{"compound": "Ga3Al2As3Sb2", "space_group": "I-4m2", "method": "DFT (PBE)", "lattice parameter a [angstrom]": 4.204, "unit-cell parameter c [angstrom]": 29.62, "mass density [g/cm³]": 4.640, "average distance from each atom to its closest neighbor [angstrom]": 2.547, "shortest As–neighbor distance in the first coordination shell [angstrom]": 2.520, "first-shell As bond distance (max.) [angstrom]": 2.524}